## Sr-Ca-Sn compound SrCaSn [Pnma, orthorhombic]
r²SCAN results
shear modulus: 22 GPa
Young's modulus: 53 GPa

## KSr2Ti3ON5 [P4/nmm]
r²SCAN results
shear modulus: 47 GPa
Young's modulus: 124 GPa

## LiGeBO4 [I-4]
r²SCAN results
shear modulus: 63 GPa
Young's modulus: 156 GPa

## potassium scandium indium selenide KSc$_3$In$_2$Se$_6$ [C2/m, monoclinic]
r2SCAN+rVV10 results
shear modulus: 30 GPa
Young's modulus: 73 GPa